Computed values

Formula; Symmetry; System; Method; Result
WMo3S3Te5; P1; P substituting for S (site 3 of 3), 1 in 6; r2SCAN+rVV10; "a-axis lattice constant 3.421 angstrom; unit-cell parameter b 5.887 angstrom; lattice parameter c 13.72 angstrom; ⟨dNN⟩ (dopant site, 3-fold coordination) 2.384 angstrom; atomic volume change ΔΩ/Ω0 -0.975 %"
cubic VZn3; No. 221; Al incorporated on the Zn sublattice, 1-in-24 replacement; DFT (r2SCAN); "a-axis lattice constant 3.782 angstrom; ⟨dNN⟩ (dopant site, 12-fold coordination) 2.680 angstrom; atomic volume change ΔΩ/Ω0 0.141 %"
orthorhombic Cd2Mg2Se3Te; No. 25; -; DFT (r2SCAN); "a-axis lattice constant 4.365 angstrom; unit-cell parameter b 8.753 angstrom; lattice parameter c 6.103 angstrom"
tetragonal GeSi3; No. 115; As incorporated on the Ge sublattice, 1-in-8 replacement; DFT (PBEsol); "a-axis lattice constant 3.878 angstrom; lattice parameter c 5.503 angstrom; ⟨dNN⟩ (dopant site, 4-fold coordination) 2.430 angstrom; atomic volume change ΔΩ/Ω0 -0.352 %"